Computed values

With r2SCAN, we obtain for Lu3NiGa2InGe2 (Amm2) a mean bond length at the In site for 12-fold coordination of 2.995 Å.

With PBEsol, we obtain for orthorhombic CoInAgCu2 (No. 63) a mean bond length at the In site for 12-fold coordination of 2.877 Å.

Calculations on Ni8In3AuZn4 (Immm) with r2SCAN yield a mean bond length at the In site for 12-fold coordination of 2.670 Å.

With HSE06, we obtain for triclinic TlInAs2P4Se12 (No. 1) a mean bond length at the In site for 12-fold coordination of 3.678 Å.

With r2SCAN, we obtain for triclinic ordered Zn2MgIn0.25Ga0.75 (No. 2) a mean bond length at the In site for 12-fold coordination of 2.965 Å.

Calculations on orthorhombic ordered Pt2ZnIn0.5Ga0.5 (No. 38) with r2SCAN yield a mean bond length at the In site for 12-fold coordination of 2.794 Å.

Calculations on triclinic MgIn7La4Pt2Li2 (No. 1) with r2SCAN yield a mean bond length at the In site for 12-fold coordination of 3.260 Å.